Crystal	Symmetry	Case	Theory	Remark	Result	experiment
LaSc₂InN₄	P4/mmm	-	r2SCAN meta-GGA	-	formation energy -1.22 eV per atom	-
ScGe₂SbSe₅	Cm	-	HSE12+SOC	doubtful	calculated band gap 1.11 eV	-
chalcopyrite ZnSiP₂	I4̄2d	at p = 5 GPa	WC	-	calculated band gap 1.05 eV	ZnSiP2 (chalcopyrite, I-42d) at ambient pressure: band gap 2.17 eV
HfPd₄Au	F4̄3m	-	r2SCAN meta-GGA	-	volume 16.4 Å³ per atom	-
ordered Ba₀.₂₅Sr₀.₂₅Ca₀.₅I₂	Immm	-	r2SCAN meta-GGA	-	formation energy -2.05 eV per atom	-
MgSb₂	Immm	-	r2SCAN meta-GGA	-	density of states within about 0.2 eV of the Fermi level 0.362 states/eV per atom	-
LaAgOSe	P4/nmm	+1% uniaxial strain along [001]	r2SCAN meta-GGA	-	lowest optical phonon at the zone centre (negative if imaginary) 39.25 cm⁻¹; mean electronic relative permittivity 6.701; long-wavelength refractive index (mean over directions) 2.589	-
TiZrCN	R3m	lattice fixed to that of HfZrCN	r2SCAN meta-GGA	-	density of states within about 0.2 eV of the Fermi level 0.341 states/eV per atom; mean Fermi velocity 6.032 10⁵ m/s; Drude plasma energy (mean over directions) 5.626 eV; Drude plasma energy (in the basal plane) 5.710 eV; Drude plasma energy (along c) 5.455 eV; resistivity times mean free path, ρλ (mean over directions) 10.37 10⁻¹⁶ Ω m²	-
Sb₂S₂Te	Cm	-	HSE06+D3(BJ)	-	highest zone-centre vibration of the computed cell 264.3 cm⁻¹	-
LiAgCu	P3m1	-	HSE06 hybrid DFT	-	calculated band gap 0.00 eV	-
TaNb₂Au₆	R3̄m	at p = 2 GPa	HSE06 hybrid DFT	-	volume 16.9 Å³ per atom	-
YScOSe₂	P4/nmm	-	r2SCAN meta-GGA	-	volume 20.7 Å³ per atom	-